Calculated properties

Formula; Case; Functional; Remark; Result
wurtzite CoO(0001) with 5.7 bridging OH per nm² (a model of cobalt's native oxide); "reaction O-H* + Ru(tmm)(CO)3 → O-Ru(CO)3(tmm·H)* (Ru(tmm)(CO)3 = tricarbonyl(trimethylenemethane)ruthenium) at a full inhibitor layer of aniline (bound by aniline + OH* → C6H6N* + H2O; 3.6 per nm²), less one molecule per cell,, 1.40 nm² cell"; optB88-vdW//r2SCAN+rVV10; "not checked against measurements; a higher saddle may lie on the way; an unconfirmed saddle; this method nearly closes the oxide's gap"; "apparent activation energy relative to the separated reactants 0.08 eV; activation energy from the adsorbed state 0.88 eV; ETS(inhibited) − ETS(uninhibited), each at its best site -0.09 eV"
clean TiN(100); "reaction C4H4N* + H2 → pyrrole + H* at a full inhibitor layer of pyrrole (bound by pyrrole → C4H4N* + ½ H2; 3.9 per nm²), 1.78 nm² cell"; optB88-vdW//r2SCAN+rVV10; "r2SCAN+rVV10 missed its lab check on layers' densities and losses; a lower path may exist; includes a rearrangement of the surface"; activation energy from the adsorbed state 0.91 eV